First-principles data

We ran TPSS on S substituting for C in 2H-SiC (P63mc) (1 in 18) (remark: doubtful) and found that its refractive index at 193 nm is 3.591.